AgMnBr3 [C2/m] by PBEsol (remark: without LO-TO splitting) → top zone-centre optical mode 185 1/cm
K3F2Br [Immm] by PET-MAD-S 1.6 (machine-learned potential) (remark: without LO-TO splitting) → top zone-centre optical mode 237 1/cm
SrCo2GeP [I4mm] by PET-OMat-S (machine-learned potential) (remark: without LO-TO splitting) → top zone-centre optical mode 377 1/cm
Ba2Mg2ScBi4 [C2/m] by PBEsol (remark: without LO-TO splitting) → top zone-centre optical mode 250 1/cm
Ta2WGe3Si3 [C2] by PBEsol (remark: without LO-TO splitting) → top zone-centre optical mode 375 1/cm
AsSeCl [C2/m] by PET-OMat-S+D3(BJ) (machine-learned potential) (remark: without LO-TO splitting) → top zone-centre optical mode 270 1/cm
AuCu2Sn4 [R-3m] by PET-OMat-S (machine-learned potential) (remark: without LO-TO splitting) → top zone-centre optical mode 169 1/cm
LiTaO2 [P63/mmc] by PBEsol (remark: without LO-TO splitting) → top zone-centre optical mode 680 1/cm